Simulation summary

We ran r²SCAN on the Mössbauer signal from 193Ir nuclei in Ir<sub>4</sub>Cr<sub>3</sub>V in I4/mmm and found that its δ(Ir) relative to metallic Ir is 1.17 mm/s. We ran r²SCAN on the 193Ir Mössbauer spectrum of Hf3Zr3IrSb2 in P-62m and found that its δ(Ir) relative to metallic Ir is 2.56 mm/s. When the Mössbauer signal from 193Ir nuclei in Ir<sub>2</sub>TiSc in P4/mmm is calculated with r²SCAN, the δ(Ir) relative to metallic Ir is 1.28 mm/s. When the Mössbauer signal from 193Ir nuclei in Ir<sub>2</sub>RhNi<sub>8</sub> in C2/m is calculated with r²SCAN, the δ(Ir) relative to metallic Ir is 0.73 mm/s. When the Mössbauer signal from 193Ir nuclei in IrFePb<sub>2</sub>O<sub>8</sub> in Cmmm is calculated with r²SCAN, the δ(Ir) relative to metallic Ir is -0.11 mm/s. We ran r²SCAN on the Mössbauer signal from 193Ir nuclei in AlIrLa<sub>4</sub> in F-43m and found that its δ(Ir) relative to metallic Ir is 2.82 mm/s. We ran r²SCAN on the Mössbauer signal from 193Ir nuclei in In<sub>4</sub>Ir<sub>2</sub>Hf<sub>5</sub> in Pbam and found that its δ(Ir) relative to metallic Ir is 1.72 mm/s. When the Mössbauer signal from 193Ir nuclei in IrW<sub>4</sub>Ta<sub>5</sub> in P4/mmm is calculated with r²SCAN, the δ(Ir) relative to metallic Ir is 1.39 mm/s.